DFT results

Task: estimate the SevenNet-l3i5 (machine-learned potential) result for Rb₂SeBr₄ (I4/mmm) (biaxially strained by +2% in the (110) plane).
Answer: volume per atom 42.5 Å³/atom

Q: What does PBEsol+DMFT give for Ti₂IrAg (P4/mmm) (lattice parameters set to Sc₂IrAg values)?
A: The calculated Eg is 0.00 eV.

Q: What does HSE06 give for Li₃YAs₂ (P3̄m1)?
A: The calculated Eg is 0.68 eV.

Q: What does PBEsol give for K₂ThSb₂ (P3̄m1)?
A: The formation energy from the elements is -0.53 eV per atom.

Q: What does PET-OMat-S (machine-learned potential) give for Ti2Rh4SiGe (Cmmm) (+1.5% biaxial strain in the (001) plane)?
A: The volume per atom is 14.4 Å³/atom.

Task: estimate the HSE06+D3(BJ) result for 2H-vanadium(IV) telluride (P6₃/mmc).
Answer: largest single-site spin moment (m_max) 1.326 Bohr magnetons

Q: What does MS-B86bl give for ScMgAu₂ (P4/mmm)?
A: The mean density of states in a window of roughly ±0.2 eV centred on EF is 0.478 states/eV per atom.

Q: What does HSE06 give for V4GaC2P (P-6m2)?
A: The formation energy from the elements is -0.76 eV per atom.